First-principles data

| Compound | Space group | System | Functional | Remark | Result |
|---|---|---|---|---|---|
| NbSSe | R3m | - | PBE+D3(BJ) | - | volume 19.7 Å³/atom |
| GaBP₂O₈ | P4̄ | 2 + 2 superlattice | SevenNet-0+D3(BJ) (machine-learned potential) | - | volume 12.3 Å³/atom |
| MnCoAs₂P₂ | P2/m | 1 + 1 superlattice | SCAN | doubtful: it includes the strain energy of another functional's geometry | formation energy -0.31 eV/atom |
| SbNbC₂ | - | freestanding sheet, two layers, turned 180°, Sb over C | PBE+D3(BJ) | - | calculated smallest direct gap 1.344 eV |